LDA predicts that CoZnO2 (space group R-3m, rhombohedral) (started as R-3m) has a volume of 9.0 Å³/atom. PBEsol predicts that AuMn (space group Pm-3m, cubic) (remark: not the ground state) has a volume of 15.7 Å³/atom. PBEsol predicts that ZrSi3C4 (space group P3m1, trigonal) has a volume of 11.7 Å³/atom. optB88-vdW predicts that WNbCSi (space group R3m, rhombohedral) has a volume of 13.9 Å³/atom. r2SCAN predicts that BaCo2AsPO8 (space group R3, rhombohedral) has a total magnetic moment per atom of 0.46 μ_B/atom. r2SCAN gives trigonal Mg3Sb2 (+1% biaxial strain in the (11-20) plane, other dimensions held) (remark: without LO-TO splitting) a maximum zone-center phonon frequency (no LO-TO splitting) of 247 1/cm. PBE gives RuNiAl3 (space group I4mm) a volume of 13.4 Å³/atom. PBE+D3(BJ) gives Ga4SeS3 (space group P3m1, trigonal) (-0.75% biaxial strain in the (0001) plane) an a of 3.621 Å, a c lattice constant of 15.64 Å, a crystallographic density D_x of 4.244 g/cm3, an average nearest-neighbor distance ⟨d_NN⟩ of 2.380 Å, a shortest bond length from S to its first coordination sphere of 2.358 Å and a longest S–X distance (X = first-shell neighbor) of 2.361 Å. PBEsol gives InCu7O4 (space group C2/m, monoclinic) (remark: doubtful: the gap is so narrow that the bands may be inverted) a hole eff. mass (directional harmonic avg.) of 1.369 m0. LDA gives Pb2OSe (space group P-4m2) a formation enthalpy of -0.45 eV atom⁻¹. PET-OMat-S (machine-learned potential) predicts that HfNbO4 (space group R-3m, rhombohedral) (-2% biaxial strain in the (0001) plane) has an E_strained − E_unstrained of 10.38 meV per atom and an avg. in-plane stress (+ = tension) of -7.736 GPa. PBE gives InGa2BP4 (space group P3m1, trigonal) (P3m1 order with 40% unlike pairs) an a of 3.788 Å, a c lattice constant of 12.73 Å, a crystallographic density D_x of 4.081 g/cm3 and an average nearest-neighbor distance ⟨d_NN⟩ of 2.263 Å.